| Formula | System | Functional | Remark | Mean length of its Hf-O bonds to the surface before the kick [Å] | Length of the Hf-Cl bond anchoring it to the surface prior to recoil [Å] | Length of the Cl-Hf bond anchoring it to the surface prior to recoil [Å] | Intragroup Hf-Cl bond length before the kick [Å] | Total Bader charge of the group before recoil [e] | net atomic charge from Bader analysis of the Hf atom about to be kicked [e] |
|---|---|---|---|---|---|---|---|---|---|
| amorphous HfO2 with 6.7 OH per nm², then modified (OH replaced by Cl: 3.3 per nm²) | recoil ejection of HfCl from the surface, kick along the outward normal to the group HfCl as a whole with ligands that it shared with its neighbours, which has 5 Hf-O, 1 Hf-Cl and 1 Cl-Hf bonds to the surface and whose Hf lies 3.39 Å below the highest atom, 1.19 nm² cell at 0 K | r2SCAN meta-GGA | a learned potential made the glass | 2.10 | 2.92 | 2.70 | 2.64 | 1.87 | 2.58 |